According to our DFT code (PBEsol), HfO2: monoclinic HfO2 with 1 Ag, 1 C, 1 O and 1 H added, in charge state +2, structure a72be4 has an energy relative to the starting structure of -4.07 eV.
At the DFT-r2SCAN level, Ni₅Pu [P6/mmm, no. 191] shows a calculated bandgap of 0.0 eV.
At the DFT-r2SCAN level, IrSrBaK [P3m1, no. 156] shows a net magnetic moment μ of 0.0 μB/atom.
At the DFT-r2SCAN level, the (001) surface of CuTi₅Sb₂ [I4/mcm, no. 140] shows a vacuum work function of 3.6 eV.
According to DFT-r2SCAN, LaThB2C2 [C2/m] has a mean atomic volume of 16 Å^3/atom.
According to DFT-PBE, the (211) surface of CsCl-type AgLa [Pm-3m, no. 221] has a vacuum work function of 2.9 eV.
According to band alignment in G0W0 (on r2SCAN's bands), the (100) surface of InSbO4 [I41md] has an IP (G0W0) of 9.24 eV and an EA (G0W0, most stable surface) of 6.54 eV.
According to DFT-r2SCAN, Be₂La₂SiO₇ [P2₁, no. 4] has a ρ_calc of 5.03 g/cc, an E_hull (compound itself excluded from the hull) of 60 meV atom⁻¹ and an E_coh of 6.67 eV per atom.
According to DFT-PBEsol, a 2.5-micrometre layer of AlGa₃P₄ containing 8 × 10¹⁵ dopant atoms per cubic centimetre has an energy relative to the constituent binaries of 3.1 meV atom⁻¹.
At the VASP (PBEsol with hybrid band edges) level, Si with 39% Ge, doped with 10^19.33 cm⁻³ Ga, grown at 880 °C shows a log10 of the hole concentration in cm⁻³ of 19.33, a decimal logarithm of the compensation charge density in cm⁻³ of 12.56 and a μ − μ_sat of -0.338 eV.
According to r2SCAN+rVV10, CdCs₂O₂ [I4/mmm, no. 139] has a ρ_calc of 4.97 g/cc, an E_hull (compound itself excluded from the hull) of 65 meV atom⁻¹ and an E_coh of 2.95 eV per atom.
According to DFT-PBE, H–Si(O)(O)–O–Si–CH3 dimers at −2% strain has a strain and steric energy penalty of 0.77 eV per dimer.